First-principles data

wurtzite AlN doped with 25% Nd on the cation sites (unstressed, disorder represented by a single Al36Nd12N48 quasirandom cell) was studied in r2SCAN+rVV10 (remark: this method missed its lab check), where its k_t² equals 5.5 %.
wurtzite GaN carrying Zn on the cation sublattice at 4.17% site occupancy and O on the anion sublattice at 4.17% site occupancy (unstressed, disorder represented by a single Ga46Zn2N46O2 quasirandom cell) was studied in r²SCAN (remark: not checked against measurements), where its k_t² equals 1.5 %.
wurtzite ZnO doped with 41.7% Be on the cation sites (unstressed, disorder represented by a single Zn28Be20O48 quasirandom cell) was studied in r²SCAN (remark: not checked against measurements), where its k_t² equals 2.4 %.
wurtzite GaN co-doped with Zn (12.5% of cation sites) and Ti (12.5% of cation sites) (unstressed, disorder represented by a single Ga36Zn6Ti6N48 quasirandom cell) was studied in r2SCAN+rVV10 (remark: not checked against measurements), where its k_t² equals 2.5 %.
Within LDA, wurtzite AlN doped with 8.33% Gd on the cation sites (unstressed, disorder represented by a single Al44Gd4N48 quasirandom cell) (remark: the same calculation in r2SCAN+rVV10 missed its lab check) is found to have a k_t² of 9.3 %.
wurtzite GaN co-doped with Zn (4.17% of cation sites) and Sn (4.17% of cation sites) (unstressed, disorder represented by a single Ga44Zn2Sn2N48 quasirandom cell) was studied in PBEsol (remark: not checked against measurements), where its k_t² equals 1.6 %.
wurtzite AlN with Zn on 12.5% of the cation sites and compensating vacancies on 4.17% of the N sites (stress-free, one quasi-random Al42Zn6N46 cell) was studied in r²SCAN (remark: the same calculation in r2SCAN+rVV10 missed its lab check), where its k_t² equals 6.5 %.
wurtzite ZnS doped with 25% Cd on the cation sites (unstressed, disorder represented by a single Zn36Cd12S48 quasirandom cell) was studied in LDA (remark: not checked against measurements), where its k_t² equals 0.6 %.
wurtzite GaN with Lu on 33.3% of the cation sites ((0001) film at -1% biaxial strain, one quasi-random Ga32Lu16N48 cell) was studied in PBEsol (remark: not checked against measurements), where its k_t² equals 6.8 %.
Within HSE06, wurtzite Al0.75Sc0.25N carrying Be on the cation sublattice at 4.17% site occupancy and O on the anion sublattice at 4.17% site occupancy (unstressed, disorder represented by a single Al34Sc12Be2N46O2 quasirandom cell) (remark: the same calculation in r2SCAN+rVV10 missed its lab check) is found to have a k_t² of 17.6 %.
wurtzite Al0.75Sc0.25N with Y on 16.7% of the cation sites ((0001) film at -2% biaxial strain, one quasi-random Al28Sc12Y8N48 cell) was studied in PBEsol (remark: the same calculation in r2SCAN+rVV10 missed its lab check), where its k_t² equals 15.0 %.
Within r2SCAN+rVV10, wurtzite Al0.75Sc0.25N doped with 8.33% Y on the cation sites ((0001) growth plane, +1% biaxial strain, disorder represented by a single quasi-random Al32Sc12Y4N48 supercell) (remark: this method missed its lab check) is found to have a k_t² of 21.4 %.
Within r2SCAN+rVV10, wurtzite Al0.67Sc0.33N doped with 8.33% Y on the cation sites ((0001) growth plane, -2% biaxial strain, disorder represented by a single quasi-random Al28Sc16Y4N48 supercell) (remark: this method missed its lab check) is found to have a k_t² of 12.9 %.
wurtzite Al0.67Sc0.33N doped with 16.7% Ga on the cation sites (unstressed, disorder represented by a single Al24Sc16Ga8N48 quasirandom cell) was studied in LDA (remark: the same calculation in r2SCAN+rVV10 missed its lab check), where its k_t² equals 21.6 %.
Within LDA, wurtzite AlN with Mg on 16.7% of the cation sites and Si on 16.7% of the cation sites ((0001) film at -1% biaxial strain, one quasi-random Al32Mg8Si8N48 cell) (remark: the same calculation in r2SCAN+rVV10 missed its lab check) is found to have a k_t² of 5.9 %.
Within PBEsol, wurtzite GaN doped with 20.8% Sc on the cation sites (unstressed, disorder represented by a single Ga38Sc10N48 quasirandom cell) (remark: not checked against measurements) is found to have a k_t² of 5.0 %.
Within HSE06, wurtzite GaN doped with 33.3% Dy on the cation sites (unstressed, disorder represented by a single Ga32Dy16N48 quasirandom cell) (remark: not checked against measurements) is found to have a k_t² of 9.2 %.
wurtzite ZnO with Mg on 25% of the cation sites (stress-free, one quasi-random Zn36Mg12O48 cell) was studied in LDA (remark: not checked against measurements), where its k_t² equals 10.5 %.
Within r2SCAN+rVV10, wurtzite AlN with Zn on 12.5% of the cation sites and Ti on 12.5% of the cation sites (stress-free, one quasi-random Al36Zn6Ti6N48 cell) (remark: this method missed its lab check) is found to have a k_t² of 8.7 %.
layer-ordered wurtzite ZnO with Mg on 25% of cation sites, all in every second (0001) cation layer (Zn36Mg12O48 periodic cell, no epitaxial constraint, relaxed lattice) was studied in r²SCAN (remark: not checked against measurements), where its k_t² equals 10.7 %.
wurtzite Al0.67Sc0.33N doped with 33.3% Ga on the cation sites (unstressed, disorder represented by a single Sc16Al16Ga16N48 quasirandom cell) was studied in r2SCAN+rVV10 (remark: this method missed its lab check), where its k_t² equals 14.6 %.
Within HSE06, wurtzite AlN co-doped with Sr (12.5% of cation sites) and Zr (12.5% of cation sites) (unstressed, disorder represented by a single Al36Sr6Zr6N48 quasirandom cell) (remark: the same calculation in r2SCAN+rVV10 missed its lab check) is found to have a k_t² of 6.3 %.
Within r²SCAN, wurtzite GaN co-doped with Ca (12.5% of cation sites) and Zr (12.5% of cation sites) (unstressed, disorder represented by a single Ga36Ca6Zr6N48 quasirandom cell) (remark: not checked against measurements) is found to have a k_t² of 6.0 %.
wurtzite GaN with Gd on 33.3% of the cation sites ((0001) film at +1% biaxial strain, one quasi-random Ga32Gd16N48 cell) was studied in PBEsol (remark: not checked against measurements), where its k_t² equals 10.3 %.
wurtzite ZnO doped with 16.7% Mg on the cation sites ((0001) growth plane, -2% biaxial strain, disorder represented by a single quasi-random Zn40Mg8O48 supercell) was studied in r²SCAN (remark: not checked against measurements), where its k_t² equals 5.6 %.
Within PBEsol, wurtzite ZnO doped with 8.33% Ca on the cation sites ((0001) growth plane, 0% biaxial strain, disorder represented by a single quasi-random Zn44Ca4O48 supercell) (remark: not checked against measurements) is found to have a k_t² of 9.9 %.
wurtzite AlN with Sc on 41.7% of the cation sites ((0001) film at -3% biaxial strain, one quasi-random Al28Sc20N48 cell) was studied in r²SCAN (remark: the same calculation in r2SCAN+rVV10 missed its lab check), where its k_t² equals 7.7 %.
Within HSE06, layer-ordered wurtzite AlN with B on 25% of cation sites, all in every second (0001) cation layer (Al36B12N48 periodic cell, no epitaxial constraint, relaxed lattice) (remark: the same calculation in r2SCAN+rVV10 missed its lab check) is found to have a k_t² of 6.3 %.
Within r²SCAN, Mg-doped wurtzite GaN with 18.8% cation substitution and compensating N vacancies on 6.25% of N sites (unstressed, disorder represented by a single Ga39Mg9N45 quasirandom cell) (remark: not checked against measurements) is found to have a k_t² of 2.8 %.
wurtzite GaN co-doped with Sr (12.5% of cation sites) and Ti (12.5% of cation sites) (unstressed, disorder represented by a single Ga36Sr6Ti6N48 quasirandom cell) was studied in HSE06 (remark: not checked against measurements), where its k_t² equals 2.2 %.
Within LDA, wurtzite ZnO doped with 8.33% Be on the cation sites ((0001) growth plane, -1% biaxial strain, disorder represented by a single quasi-random Zn44Be4O48 supercell) (remark: not checked against measurements) is found to have a k_t² of 5.5 %.
Within r²SCAN, wurtzite AlN co-doped with Ca (4.17% of cation sites) and Sn (4.17% of cation sites) (unstressed, disorder represented by a single Al44Ca2Sn2N48 quasirandom cell) (remark: the same calculation in r2SCAN+rVV10 missed its lab check) is found to have a k_t² of 7.0 %.